Calculations on Mo$_{2}$IrRh (P4/mmm, tetragonal) with DFT (PBEsol) yield a Debye temperature Θ$_{D}$ from the average sound velocity of 486.4 K.